{"formula": "elementary step CH3NCH2* + * → CH3NCH* + H* on Rh(111)", "xc": "harmonic transition-state theory on optB88-vdW//rev-vdW-DF2", "remark": "the same calculation in rev-vdW-DF2 missed its lab check on barriers", "log10 of the forward rate constant in s⁻¹ at 200 °C": 9.0, "log10 of the forward rate constant in s⁻¹ at 300 °C": 9.8, "log10 of the forward rate constant in s⁻¹ at 400 °C": 10.4, "base-10 logarithm of the per-site reverse rate constant in s⁻¹ at 300 °C and unit coverages": 6.8, "log10 of the reaction probability per incident gas molecule at 300 °C": 0.0}
{"formula": "decomposition of surface-bound H2 to 2 surface-bound hydrogen atoms on the Mo(321) facet", "xc": "harmonic transition-state theory on rev-vdW-DF2", "remark": "this method missed its lab check on barriers; it probably has a faster way to split", "log10 of the forward rate constant in s⁻¹ at 200 °C": 13.0, "log10 of the forward rate constant in s⁻¹ at 300 °C": 13.1, "log10 of the forward rate constant in s⁻¹ at 400 °C": 13.1, "base-10 logarithm of the per-site reverse rate constant in s⁻¹ at 300 °C and unit coverages": 3.8, "log10 of the reaction probability per incident gas molecule at 300 °C": 0.0}
{"formula": "the reaction CH3NH2* → CH2NH2* + H* on Si-terminated IrSi(011) (axes b < a < c)", "xc": "harmonic transition-state theory on RPBE//rev-vdW-DF2", "log10 of the forward rate constant in s⁻¹ at 200 °C": -4.7, "log10 of the forward rate constant in s⁻¹ at 300 °C": -1.8, "log10 of the forward rate constant in s⁻¹ at 400 °C": 0.3, "base-10 logarithm of the per-site reverse rate constant in s⁻¹ at 300 °C and unit coverages": 3.7, "log10 of the reaction probability per incident gas molecule at 300 °C": -11.2}
{"formula": "the reaction SiCl3* → SiCl2* + Cl* on Cu(111)", "xc": "harmonic transition-state theory on rev-vdW-DF2", "remark": "this method missed its lab check on barriers", "log10 of the forward rate constant in s⁻¹ at 200 °C": 10.6, "log10 of the forward rate constant in s⁻¹ at 300 °C": 11.0, "log10 of the forward rate constant in s⁻¹ at 400 °C": 11.3, "base-10 logarithm of the per-site reverse rate constant in s⁻¹ at 300 °C and unit coverages": 10.2}